compound & case & theory & remark & thermodynamic threshold energy at 0 K [eV] \\
\hline
gas-phase dissociative electron attachment e⁻ + SiMe3(Me-amd) → SiMe2(Me-amd)⁻ (rearranged) + CH3 & Me-amd: N,N'-dimethylacetamidinato & PBE0-D3(BJ)//ωB97X-D3(BJ) & not checked against measurements & 2.73 \\
GeH$_{2}$⁻ formation from gaseous GeH$_{2}$(C$_{2}$H$_{4}$) by electron-induced dipolar dissociation with loss of C$_{2}$H$_{4}$⁺ & - & B2GP-PLYP-D3(BJ)//ωB97X-D3(BJ) & not checked against measurements & 10.03 \\